Computed values

Sr2AuAl (P21/m) by DFT (r2SCAN) -> ħω_p 3.30 eV, rms band velocity at the Fermi level 4.50 ×10⁵ m/s, interconnect figure of merit ρλ 23.0 ×10⁻¹⁶ Ω m², lowest plasma frequency ω_p 1.81 eV, Drude plasma energy (maximum over directions) 5.03 eV, product of resistivity and electron mean free path along the most favourable axis 10.8 ×10⁻¹⁶ Ω m²
Ca3EuPt2Si6 (P6/mmm) by DFT (r2SCAN) -> ħω_p 2.42 eV, rms band velocity at the Fermi level 4.33 ×10⁵ m/s, interconnect figure of merit ρλ 39.4 ×10⁻¹⁶ Ω m², lowest plasma frequency ω_p 2.35 eV, Drude plasma energy (maximum over directions) 2.45 eV, product of resistivity and electron mean free path along the most favourable axis 34.8 ×10⁻¹⁶ Ω m²
intermetallic Rh3AuZn4 (Pmmm, No. 47) by DFT (r2SCAN) -> ħω_p 5.21 eV, rms band velocity at the Fermi level 7.17 ×10⁵ m/s, interconnect figure of merit ρλ 14.1 ×10⁻¹⁶ Ω m², lowest plasma frequency ω_p 5.08 eV, Drude plasma energy (maximum over directions) 5.33 eV, product of resistivity and electron mean free path along the most favourable axis 13.2 ×10⁻¹⁶ Ω m²
intermetallic BaCa2LaPt (P4/mmm, No. 123) by DFT (r2SCAN) -> ħω_p 2.47 eV, rms band velocity at the Fermi level 3.51 ×10⁵ m/s, interconnect figure of merit ρλ 30.0 ×10⁻¹⁶ Ω m², lowest plasma frequency ω_p 2.27 eV, Drude plasma energy (maximum over directions) 2.82 eV, product of resistivity and electron mean free path along the most favourable axis 23.1 ×10⁻¹⁶ Ω m²